Computed values

1. tetragonal Sr2MgZnBi4 intermetallic (I-4m2, no. 119), (100) face, 9.1 Å slab: DFT (r2SCAN) mean distance to the nearest neighbour 3.017 Å, distance between the film's outermost nuclei 7.757 Å, shortest distance between two atoms 2.716 Å
2. Ba2LaRuO6 (P-1), neutral La-on-Ba antisite, 30-atom cell, from the pure elements: hybrid DFT (HSE06) (remark: not the ground state; doubtful: it includes the strain energy of another functional's geometry) formation energy -1.09 eV
3. rhombohedral HgMg3Te3Se (R3m, no. 160): DFT (PBEsol) longitudinal speed of sound in a polycrystal 3.384 km/s, transverse speed of sound in a polycrystal 1.623 km/s, elastic Debye temperature 171.6 K
4. SrN (C2/m), (010) surface, 9.3 Å film: hybrid DFT (HSE06) density of states within about 0.2 eV of the Fermi level 0.355 states/eV per atom
5. orthorhombic TaMoIr2Co4 intermetallic (Amm2, no. 38), Re incorporated on the Mo sublattice (Re_{Mo}), site fraction 1/4: DFT (r2SCAN) substitution energy 0.26 eV
6. tetragonal ScTi4In5 intermetallic (P4/mmm, no. 123), (101) face, 11.9 Å slab: optPBE-vdW (remark: doubtful) net magnetic moment 0.13 μB/atom
7. Na2UO4 (Pbam), (100) surface, 14.2 Å film: hybrid DFT (HSE06) surface energy 0.53 J/m2
8. trigonal cesium yttrium manganese bromide (CsYMnBr6) (P312, no. 149), (11-20) face, 10.5 Å slab: r2SCAN+rVV10 largest spin moment on one atom 4.597 μB